## InAu$_4$Ag$_2$ in I4/mmm, tetragonal
r2SCAN meta-GGA results
ρ × λ (worst axis): 11.9 ×10⁻¹⁶ Ω m²

## PdLaCaGe$_2$ in C2/m, monoclinic
r2SCAN meta-GGA results
optical reflectivity R at 450 nm: 44 %
optical reflectivity R at 550 nm: 47 %
optical reflectivity R at 633 nm: 44 %
optical reflectivity R at 650 nm: 44 %